Calculations on the conversion of adsorbed HCOOH to adsorbed COOH plus adsorbed hydrogen on Ru(0001) covered beforehand by 0.6 p-cymene per nm² (1.59 nm² cell, cymene: p-cymene) with rev-vdW-DF2 (remark: this method missed its lab check on clean surfaces' barriers; any barrier to entering the layer is left out) yield an Ea,app (from the gas-phase reactant) of -0.53 eV.
With rev-vdW-DF2, we obtain for the reaction (CH3)2NNH2* → N(CH3)2* + NH2* on Rh(111) precovered with 2.5 Me-amd per nm² (1.57 nm² cell, Me-amd: N,N'-dimethylacetamidinate) (remark: this method missed its lab check on clean surfaces' barriers; any barrier to entering the layer is left out) an Ea,app (from the gas-phase reactant) of -0.64 eV.
Calculations on the cleavage of adsorbed SiH₃N(CH₃)₂ to adsorbed SiH₂N(CH₃)₂ plus adsorbed H on Ni/Si-terminated NiSi(111) precovered to 1.9 dmap per nm² (1.54 nm² cell, dmap: 1-dimethylamino-2-propoxide) with optB88-vdW//rev-vdW-DF2 (remark: the same calculation in rev-vdW-DF2 missed its lab check on clean surfaces' barriers; the layer has a lower arrangement that the search missed; any barrier to entering the layer is left out) yield an Ea,app (from the gas-phase reactant) of -0.90 eV.
With optB88-vdW//rev-vdW-DF2, we obtain for the reaction Ir(MeCp)(cod)* → Ir(MeCp)* + cod* on Ir(211) precovered with 1.1 (MeCp) per nm² (1.82 nm² cell, cod: 1,5-cyclooctadiene) (remark: the same calculation in rev-vdW-DF2 missed its lab check on clean surfaces' barriers; DFT didn't follow the whole path) an Ea,app (from the gas-phase reactant) of -2.70 eV.
With RPBE//rev-vdW-DF2, we obtain for the reaction Ru(C6H6)(chd)* → Ru(cyclo[CCHCHCHCHCH])(chd)* + H* on Al-terminated RuAl(100) precovered with 1.2 chd per nm² (1.61 nm² cell, chd: 1,3-cyclohexadiene) (remark: the barrier may be too low, as DFT didn't follow the whole path; any barrier to entering the layer is left out) an Ea,app (from the gas-phase reactant) of 1.66 eV.
Calculations on MoBr₄* dissociation to MoBr₃* + Br* on CH₃/Mo(110) with 7.1 CH₃ species/nm² (lateral cell area: 1.12 nm²) with RPBE//rev-vdW-DF2 yield an Ea,app (from the gas-phase reactant) of 1.76 eV.
With r2SCAN+rVV10//rev-vdW-DF2, we obtain for the reaction Pt(CH2CHCH2)2* → Pt(CH2CHCH2)* + CH2CHCH2* on Si-terminated PtSi(011) (axes b < a < c) precovered with 5.7 I per nm² (lateral cell area: 1.58 nm²) (remark: the same calculation in rev-vdW-DF2 missed its lab check on clean surfaces' barriers; the layer rearranges into a higher form than its reference, and a lower one may exist) an Ea,app (from the gas-phase reactant) of -0.55 eV and a ΔEa,app (covered − clean), with gas-phase reference states of 3.33 eV.
With r2SCAN+rVV10//rev-vdW-DF2, we obtain for the reaction AlI3* → AlI2* + I* on Al-terminated γ-TiAl(110) precovered with 8.8 Cl per nm² (lateral cell area: 1.37 nm²) (remark: the same calculation in rev-vdW-DF2 missed its lab check on clean surfaces' barriers; the layer has a lower arrangement that the search missed; the surface itself rearranges; the layer rearranges into a higher form than its reference, and a lower one may exist; the search may have missed a lower arrangement of the layer; may include a further rebuilding of the surface; the layer is metastable; any barrier to entering the layer is left out; the slab's lower magnetic state isn't used) an Ea,app (from the gas-phase reactant) of -0.87 eV.
With optB88-vdW//rev-vdW-DF2, we obtain for the reaction Al(CH3CH(CH2)CH3)3* → Al(CH3CH(CH2)CH3)2* + CH3CH(CH2)CH3* on Al/Ni-terminated NiAl(110) precovered with 1.8 dmap per nm² (1.64 nm² cell, dmap: 1-dimethylamino-2-propoxide) (remark: the same calculation in rev-vdW-DF2 missed its lab check on clean surfaces' barriers; the layer rearranges into a higher form than its reference, and a lower one may exist; the search may have missed a lower arrangement of the layer; any barrier to entering the layer is left out) an Ea,app (from the gas-phase reactant) of -0.41 eV.
Calculations on the reaction RhCl(CO)2* → RhCl(CO)* + CO* on Si-terminated MnP-type RhSi(011) (axes b < a < c) precovered with 20.2 Rh per nm² (1.58 nm² cell) with optB88-vdW//rev-vdW-DF2 (remark: the same calculation in rev-vdW-DF2 missed its lab check on clean surfaces' barriers; the surface itself rearranges) yield an Ea,app (from the gas-phase reactant) of -4.71 eV.
Calculations on the reaction IrCl(CO)3* → IrCl(CO)2* + CO* on Si-terminated IrSi(011) (axes b < a < c) precovered with 7.6 CH3 per nm² (1.57 nm² cell) with RPBE//rev-vdW-DF2 (remark: the layer rearranges into a higher form than its reference, and a lower one may exist; any barrier to entering the layer is left out) yield an Ea,app (from the gas-phase reactant) of 2.97 eV.
Calculations on Co(CO)₄* → Co(CO)₃* + CO* on Co/Si-terminated CoSi(100) with 13.7 Si/nm² preadsorbed (lateral cell area: 1.17 nm²) with r2SCAN+rVV10//rev-vdW-DF2 (remark: the same calculation in rev-vdW-DF2 missed its lab check on clean surfaces' barriers; the saddle has no imaginary mode on a rigid slab; the surface itself rearranges; the slab's lower magnetic state isn't used) yield an Ea,app (from the gas-phase reactant) of -2.11 eV.